{"compound": "(100)-oriented ordered Rb0.5Li0.5NO3 surface", "space_group": "I-42d", "method": "r2SCAN", "remark": "perhaps lowered by a distortion", "surface energy [J/m2]": 0.19}
{"compound": "(310)-oriented rutile-type iron dioxide surface", "method": "r2SCAN", "surface energy [J/m2]": 0.60}
{"compound": "(101)-oriented MgAl2Se4 surface", "space_group": "Pm", "method": "r2SCAN+rVV10", "remark": "perhaps lowered by a distortion", "surface energy [J/m2]": 0.46}
{"compound": "CoPd5Si3", "space_group": "Amm2", "system": "(102) surface", "method": "r2SCAN", "surface energy [J/m2]": 1.37}